Computed values

wurtzite gallium nitride, calcium–manganese defect pair (Ca<sub>Ga</sub>–Mn<sub>Ga</sub>), charge +1, spin 1, about Cs symmetry, nucleus: Ga with 4 N at 1.88 to 2.08 Å, 3.31 Å from the atom with the most spin, mean of 2 alike by DD-PBE0 on HSE06 geometries (remark: the isotropic part lacks core polarization) => A<sub>iso</sub>(⁶⁹Ga) 22.1 MHz, anisotropic part (A∥ − a<sub>iso</sub>)/2 of the ⁶⁹Ga hyperfine interaction 1.45 MHz
β-gallium oxide, beryllium–germanium defect pair (Be<sub>Ga</sub>–Ge<sub>Ga</sub>), charge +1, spin 1/2, on the Ga site with 4 O at a mean 1.84 Å and the Ga site with 4 O at a mean 1.84 Å, about C1 symmetry, nucleus: Ga with 6 O at 1.91 to 2.09 Å, 2.09 Å from the atom with the most spin by HSE06 (remark: the isotropic part lacks core polarization) => A<sub>iso</sub>(⁶⁹Ga) -51.6 MHz, anisotropic part (A∥ − a<sub>iso</sub>)/2 of the ⁶⁹Ga hyperfine interaction -0.91 MHz